Within r²SCAN, H interstitial (H_i) near the interface, o-Hf$_{0.5}$Zr$_{0.5}$O$_{2}$(100) on a-SiO$_{2}$ (2.3 Å into the orthorhombic Hf0.5Zr0.5O2 from interface 1, bonded to 1 O at charge +1, bonded to 1 Si at charge -1, Fermi level at the VBM of orthorhombic Hf0.5Zr0.5O2, against H2 molecules) (remark: one site in one model; the H stays a proton, with its electrons on the stack's own atoms; not checked against measurements) is found to have a formation energy (charge 0) of 2.60 eV.

TiO(CH$_{3}$CH(CH$_{3}$)O) on TiN(100), mixed N/Ti termination was studied in RPBE//rev-vdW-DF2 (remark: the same calculation in rev-vdW-DF2 missed its lab check), where its formation energy (against Ti(s), CH4(g), H2O(g) and H2(g)) equals 0.47 eV.

CH2CHCHC adsorbed on Ir(100) was studied in optB88-vdW//rev-vdW-DF2 (remark: the same calculation in rev-vdW-DF2 missed its lab check), where its formation energy (against CH4(g) and H2(g)) equals 3.07 eV.

an O vacancy near the interface of SiO$_{2}$ on Si$_{0.75}$Ge$_{0.25}$(110) strained to Si (2.4 Å inside amorphous SiO$_{2}$ from interface 1, site coordinated by 2 Si, Fermi level at the valence band maximum of Si$_{0.75}$Ge$_{0.25}$, relative to O$_{2}$ molecules) was studied in HSE06 (remark: one site in one model; not checked against measurements), where its formation energy (charge +1) equals 8.08 eV and its formation energy (charge 0) equals 5.49 eV.

Within rev-vdW-DF2, HCO adsorbate on Ru(0001) predosed with 1.3 dmbd per square nanometre (1.59 nm² cell, dmbd: 2,3-dimethylbutadiene) (remark: this method missed its lab check on clean surfaces; an adsorbed state may be short-lived) is found to have a formation energy (against CH4(g), H2O(g) and H2(g)) of 1.16 eV.

SiBrN(CH$_{3}$)$_{2}$ on the Si-terminated C49-TiSi$_{2}$(021) surface (a < c < b) was studied in RPBE//rev-vdW-DF2 (remark: the same calculation in rev-vdW-DF2 missed its lab check), where its formation energy (against CH4(g), NH3(g), SiH4(g), HBr(g) and H2(g)) equals 1.08 eV.

atomic O adsorbed on Mo(321) precovered with 1.2 PhEt per nm² (1.67 nm² cell, PhEt: ethylbenzene) was studied in RPBE//rev-vdW-DF2 (remark: the same calculation in rev-vdW-DF2 missed its lab check on clean surfaces), where its formation energy (against H2O(g) and H2(g)) equals -1.64 eV.

Within r²SCAN, interstitial O in the near-interface region of the Al$_{2}$O$_{3}$/As-terminated In$_{0.5}$Ga$_{0.5}$As(001) system (3.1 Å into the In0.5Ga0.5As from interface 1, the upper As-terminated (001) face of In0.5Ga0.5As against Al2O3, bonded to 1 As + 1 Ga at charge 0, bonded to 1 Al + 1 Ga at charge -2, Fermi level at the VBM of In0.5Ga0.5As, against O2 molecules) (remark: one site in one model; not checked against measurements) is found to have a formation energy (charge 0) of -1.52 eV.

Si on C's site near the interface of SiO2 on 4H-SiC(1-100) (0.7 Å into the 4H-SiC from interface 1, at a site bonded to 4 Si, Fermi level at the VBM of 4H-SiC, against Si and graphite) was studied in HSE06 (remark: one site in one model; includes a wider rearrangement of the stack; a charge may be bound only by the small cell; not checked against measurements), where its formation energy (charge 0) equals 3.52 eV.

Within RPBE//rev-vdW-DF2, Al(CH$_{3}$)$_{2}$ on Al-terminated Al$_{3}$Ti(110) with 3.6 preadsorbed CH$_{3}$CH(CH$_{3}$)O per nm² (A = 1.4 nm²) (remark: the same calculation in rev-vdW-DF2 missed its lab check on clean surfaces; the layer rearranges into a higher form than its reference, and a lower one may exist; an adsorbed state may be short-lived) is found to have a formation energy (against Al(s), CH4(g) and H2(g)) of 1.95 eV and a change in adsorption energy from the clean surface (positive if weaker) of 0.91 eV.

Within optB88-vdW//rev-vdW-DF2, an atomic Ta adsorbate on the Si termination of TaSi$_{2}$(10$\bar{1}$2) after preadsorption of SiCl to a surface density of 2.6 per nm² (A = 1.53 nm²) (remark: the same calculation in rev-vdW-DF2 missed its lab check on clean surfaces) is found to have a formation energy (against Ta(s)) of 0.58 eV and a change in adsorption energy from the clean surface (positive if weaker) of -0.38 eV.

an O vacancy near the interface of nitrided SiO2 on Si(001) (1.1 Å into the amorphous SiO2 from interface 1, at a site bonded to 2 Si, Fermi level at the VBM of Si, against O2 molecules) was studied in HISS (remark: one site in one model; not checked against measurements), where its formation energy (charge +2) equals 8.15 eV, its formation energy (charge +1) equals 8.05 eV and its formation energy (charge 0) equals 5.80 eV.